Computed values

r2SCAN+U run on Sr2AgCu2V3O12 (C2/c) finished: density = 4.90 g cm⁻³, decomposition energy ΔEd (compound minus competing phases) = 31 meV per atom
r2SCAN+rVV10 run on hexagonal antiperovskite Ba3BiN finished: density = 6.30 g cm⁻³, decomposition energy ΔEd (compound minus competing phases) = -150 meV per atom, cohesion energy = 3.89 eV atom⁻¹
r2SCAN+rVV10 run on zirconium telluride (Zr3Te4) (R3m) finished: density = 6.90 g cm⁻³, decomposition energy ΔEd (compound minus competing phases) = 62 meV per atom, cohesion energy = 5.01 eV atom⁻¹, DOS(EF) = 0.43 per eV per atom
r2SCAN meta-GGA run on intermetallic La6MgIn (P4/mmm) finished: density = 6.07 g cm⁻³, decomposition energy ΔEd (compound minus competing phases) = 26 meV per atom, cohesion energy = 3.67 eV atom⁻¹, DOS(EF) = 1.13 per eV per atom
r2SCAN+U run on copper gold aluminum oxide (CuAuAl2O4) (P-6m2) finished: density = 7.45 g cm⁻³, decomposition energy ΔEd (compound minus competing phases) = 59 meV per atom
r2SCAN+rVV10 run on 1T-niobium diselenide finished: density = 6.29 g cm⁻³, decomposition energy ΔEd (compound minus competing phases) = 47 meV per atom, cohesion energy = 5.00 eV atom⁻¹, DOS(EF) = 0.60 per eV per atom; vs experiment: NbSe2 (P63/mmc): density = 6.28 g/cm³
r2SCAN meta-GGA run on hexagonal Laves phase WBe2 finished: density = 10.75 g cm⁻³, decomposition energy ΔEd (compound minus competing phases) = -97 meV per atom, cohesion energy = 5.51 eV atom⁻¹, DOS(EF) = 0.31 per eV per atom; vs experiment: density = 10.744 g/cm³ (X-ray density)
r2SCAN meta-GGA run on titanium cadmium carbide (Ti5Cd4C3) (R-3m) finished: density = 6.66 g cm⁻³, decomposition energy ΔEd (compound minus competing phases) = -19 meV per atom, cohesion energy = 4.85 eV atom⁻¹, DOS(EF) = 0.36 per eV per atom
r2SCAN+rVV10 run on AlH2SI3 (P21) finished: density = 3.53 g cm⁻³, decomposition energy ΔEd (compound minus competing phases) = -36 meV per atom, cohesion energy = 2.80 eV atom⁻¹
r2SCAN meta-GGA run on KTO (Pm-3m) finished: density = 7.01 g cm⁻³, decomposition energy ΔEd (compound minus competing phases) = -87 meV per atom, cohesion energy = 6.37 eV atom⁻¹; vs experiment: density = 7.022 g/cm³ (cubic perovskite, calculated from crystal structure)
r2SCAN meta-GGA run on NaBiTeO6 (P312) finished: density = 5.95 g cm⁻³, decomposition energy ΔEd (compound minus competing phases) = 85 meV per atom, cohesion energy = 3.69 eV atom⁻¹
r2SCAN meta-GGA run on indium molybdenum oxide (In2MoO6) (Pbcn) finished: density = 6.44 g cm⁻³, decomposition energy ΔEd (compound minus competing phases) = 47 meV per atom, cohesion energy = 4.96 eV atom⁻¹
r2SCAN meta-GGA run on lead copper indium oxide (Pb2Cu3InO7) (Pmmm) finished: density = 8.52 g cm⁻³, decomposition energy ΔEd (compound minus competing phases) = 149 meV per atom, cohesion energy = 4.02 eV atom⁻¹, DOS(EF) = 0.20 per eV per atom
r2SCAN+U run on silver copper cobalt oxide (Ag2CuCo3O6) (P-3m1) finished: density = 7.24 g cm⁻³, decomposition energy ΔEd (compound minus competing phases) = 9 meV per atom
r2SCAN+rVV10 run on Ba2Sr2AsPH2 (P21) finished: density = 4.19 g cm⁻³, decomposition energy ΔEd (compound minus competing phases) = 30 meV per atom, cohesion energy = 3.53 eV atom⁻¹
r2SCAN meta-GGA run on GaSi4As (Imm2) finished: density = 3.39 g cm⁻³, decomposition energy ΔEd (compound minus competing phases) = 63 meV per atom, cohesion energy = 4.15 eV atom⁻¹
r2SCAN+rVV10 run on BiIn2S4 (Imma) finished: density = 5.25 g cm⁻³, decomposition energy ΔEd (compound minus competing phases) = 120 meV per atom, cohesion energy = 3.42 eV atom⁻¹, DOS(EF) = 0.25 per eV per atom
r2SCAN meta-GGA run on Al2Si7As2 (R3m) finished: density = 2.86 g cm⁻³, decomposition energy ΔEd (compound minus competing phases) = 37 meV per atom, DOS(EF) = 0.06 per eV per atom
r2SCAN meta-GGA run on tantalum iridium boride (TaIr3B4) (P63/m) finished: density = 15.58 g cm⁻³, decomposition energy ΔEd (compound minus competing phases) = 133 meV per atom, cohesion energy = 7.09 eV atom⁻¹, DOS(EF) = 0.48 per eV per atom
r2SCAN meta-GGA run on aluminium vanadate (I41md) finished: density = 4.24 g cm⁻³, decomposition energy ΔEd (compound minus competing phases) = 90 meV per atom, cohesion energy = 6.03 eV atom⁻¹
r2SCAN meta-GGA run on intermetallic RhIr2Sn3 (P63/mmc) finished: density = 12.09 g cm⁻³, decomposition energy ΔEd (compound minus competing phases) = 5 meV per atom, cohesion energy = 5.24 eV atom⁻¹, DOS(EF) = 0.37 per eV per atom
SCAN run on aluminum hafnium niobium oxide (AlHfNbO6) (P42nm) finished: density = 6.65 g cm⁻³
r2SCAN+rVV10 run on BeGeAs2 (I-42d) finished: density = 4.90 g cm⁻³, decomposition energy ΔEd (compound minus competing phases) = -66 meV per atom, cohesion energy = 3.76 eV atom⁻¹
r2SCAN meta-GGA run on SrZr(BO3)2 (R-3) finished: density = 4.02 g cm⁻³, decomposition energy ΔEd (compound minus competing phases) = -3 meV per atom, cohesion energy = 6.86 eV atom⁻¹
r2SCAN+rVV10 run on Sn(O2)2 (I41/amd) finished: density = 3.94 g cm⁻³, decomposition energy ΔEd (compound minus competing phases) = 878 meV per atom, cohesion energy = 3.29 eV atom⁻¹
r2SCAN meta-GGA run on intermetallic Ti3W (P21/m) finished: density = 8.09 g cm⁻³, decomposition energy ΔEd (compound minus competing phases) = 69 meV per atom, cohesion energy = 5.46 eV atom⁻¹, DOS(EF) = 1.42 per eV per atom
r2SCAN meta-GGA run on aluminum nitride (P4332) finished: density = 2.10 g cm⁻³, decomposition energy ΔEd (compound minus competing phases) = 738 meV per atom, cohesion energy = 5.08 eV atom⁻¹; vs experiment: AlN (P63mc): density = 3.28 g/cm³ (substrate ceramic), cohesive energy = 263.6 kcal/mol
r2SCAN+rVV10 run on TlBiTe2 (Fd-3m) finished: density = 8.05 g cm⁻³, decomposition energy ΔEd (compound minus competing phases) = 6 meV per atom, cohesion energy = 2.82 eV atom⁻¹; vs experiment: TlBiTe2 (R-3m): density = 8.15 g/cm³ (X-ray density)
r2SCAN meta-GGA run on BSb3N (P321) finished: density = 5.64 g cm⁻³, decomposition energy ΔEd (compound minus competing phases) = 23 meV per atom, cohesion energy = 4.25 eV atom⁻¹, DOS(EF) = 0.21 per eV per atom
r2SCAN meta-GGA run on CaSc4B4ON2 (P3m1) finished: density = 3.84 g cm⁻³, decomposition energy ΔEd (compound minus competing phases) = 53 meV per atom, cohesion energy = 6.28 eV atom⁻¹
r2SCAN meta-GGA run on cadmium zinc iodide (Cd2ZnI6) (P21/c) finished: density = 5.01 g cm⁻³, decomposition energy ΔEd (compound minus competing phases) = 3 meV per atom, cohesion energy = 1.96 eV atom⁻¹
r2SCAN+rVV10 run on ZrSn2Se4 (R-3m) finished: density = 5.52 g cm⁻³, decomposition energy ΔEd (compound minus competing phases) = 62 meV per atom, cohesion energy = 4.27 eV atom⁻¹, DOS(EF) = 0.20 per eV per atom